First-principles data

single O adatom on a freestanding 1T-PtSe2 monolayer by rev-vdW-DF2 (remark: not checked against measurements) -> E_f(q = 0), O2 gas reference -0.66 eV
(001)-oriented Si with an otherwise Cl-saturated 2×1 surface reconstruction, reaction Ge2H6(g) → Ge2H5* + H* (dissociative adsorption) at the two atoms of one dimer (bare Si and bare Si), 2.36 nm² surface cell by HSE06-D3(BJ)//r2SCAN+rVV10 with a ωB97M-V cluster correction (remark: not checked against measurements) -> initial-state adsorption energy ΔE_ads (negative if energetically favourable) -0.86 eV, E_rxn of the product vs. separated reactants -2.84 eV
amorphous In-Ga-Zn oxide (In:Ga:Zn = 1:1:2), O atom (bonded to 1 In and 3 Zn; 3.41 Å from the defect) at an O vacancy (charge 0; the missing O was bonded to 1 In, 1 Ga and 2 Zn; nearest metals In at 1.5 Å, Zn at 2.2 Å, Zn at 2.3 Å, Ga at 2.7 Å and Zn at 3.5 Å) by DFT-r2SCAN (remark: not checked against measurements; a learned potential made the glass; with the core hole its sign may differ) -> initial-state ΔBE(O 1s) vs. the O mean in the defect-free film 0.04 eV, initial-state ΔBE(O 1s) vs. the same atom without the defect -0.12 eV
missing oxygen atom in amorphous Ga-Zn oxide with an Ga-to-Zn atomic ratio of 2:1, N = 168 atoms, sample 2, EF − E_CBM = 0, with respect to ½O2 by DFT-r2SCAN (remark: a learned potential made the glass; not checked against measurements) -> E_form,min + E_mig (long-range), charge +2 4.59 eV